Simulation summary

With r2SCAN, we obtain for an O vacancy with added 2 H near the interface of amorphous Al2O3 on amorphous InGaZn4O7 (0.4 Å into the amorphous Al2O3 from interface 2) (remark: one site in one model; one charge is only metastable; the passivant doesn't stay bonded at the defect; a nearby site is lower; a lower state of another sort isn't counted; includes a wider rearrangement of the stack; an unsure charge correction; the same calculation in HSE06 missed its lab check) a transition level above valence band of amorphous InGaZn4O7 (+4/+2) of 1.61 eV.
With HISS, we obtain for hydrogen interstitial near the heterointerface of an amorphous HfO₂ film on amorphous InGaZn₄O₇ (1.1 Å deep in the amorphous HfO₂ measured from interface #1, number of bonds: 1 to O for charge +1 e, 1 to Hf and 1 to Zn for charge -1 e) (remark: one site in one model; one charge is only metastable; its depth differs with its charge; the same calculation in HSE06 missed its lab check) a transition level above valence band of amorphous InGaZn4O7 (+1/-1) of 3.82 eV.